Simulation summary

[rev-vdW-DF2] HfTiN (010) (Cmmm), 14.9-Å-thick slab: D(E) averaged from about 0.2 eV below to about 0.2 eV above E_F = 0.755 states/eV per atom
[DFT-PBE] HfNbO4 (001) (P21/c), 5.3-Å-thick slab: D(E) averaged from about 0.2 eV below to about 0.2 eV above E_F = 0.434 states/eV per atom
[DFT (LDA)] ordered In0.25Al0.75As (100) (I4/mmm), 5.4-Å-thick slab: D(E) averaged from about 0.2 eV below to about 0.2 eV above E_F = 0.463 states/eV per atom
[DFT-r2SCAN] ThPd (001) (Pnma), 5.8-Å-thick slab: D(E) averaged from about 0.2 eV below to about 0.2 eV above E_F = 1.373 states/eV per atom
[DFT-r2SCAN] PdNi4 (C2/m): D(E) averaged from about 0.2 eV below to about 0.2 eV above E_F = 1.293 states/eV per atom, spin polarization ratio near the Fermi energy = -78.78 %, maximum local spin moment = 0.801 μB
[DFT-PBE] Ta2CAl (11-20) (R-3m), 7.7-Å-thick slab: D(E) averaged from about 0.2 eV below to about 0.2 eV above E_F = 0.584 states/eV per atom
[DFT-PBE] tantalum carbide, (110) slab, ca. 8 Å thick, outermost tantalum exchanged for titanium (remark: doubtful): D(E) averaged from about 0.2 eV below to about 0.2 eV above E_F = 0.363 states/eV per atom
[WC] orthorhombic Ag3Sn (100), 9.6-Å-thick slab: D(E) averaged from about 0.2 eV below to about 0.2 eV above E_F = 0.241 states/eV per atom
[DFT-r2SCAN] Zr4CN3 (C2/m): D(E) averaged from about 0.2 eV below to about 0.2 eV above E_F = 0.263 states/eV per atom
[DFT-PBEsol] Fe2P-type Pt2Ge (10-10) (P-62m), 5.9-Å-thick slab: D(E) averaged from about 0.2 eV below to about 0.2 eV above E_F = 0.420 states/eV per atom
[revPBE+D3(BJ)] CaC2-type LuC2 (I4/mmm), (100) surface, 7.0 Å film: D(E) averaged from about 0.2 eV below to about 0.2 eV above E_F = 0.251 states/eV per atom
[DFT-PBE] CaF2-type cobalt disilicide (110), 7.5-Å-thick slab: D(E) averaged from about 0.2 eV below to about 0.2 eV above E_F = 0.642 states/eV per atom